Computed values

PbSi$_{2}$CGe$_{2}$ (P3m1, #156), (11$\bar{2}$0) in-plane biaxial strain of +3%, no out-of-plane cell relaxation | PBEsol | electronic DOS in a window of about ±0.2 eV centered on the Fermi energy: 0.092 states/eV per atom | strain-induced change in total energy: 20.78 meV atom⁻¹ | mean biaxial stress (tension positive): 5.050 GPa
B8 AlAs, under uniaxial strain of +1% in the [0001] direction | r2SCAN | electronic DOS in a window of about ±0.2 eV centered on the Fermi energy: 0.174 states/eV per atom | Fermi-surface average of v$_{F}$: 6.728 10⁵ m/s | strain-induced change in total energy: 0.797 meV atom⁻¹ | uniaxial stress (tension positive): 1.151 GPa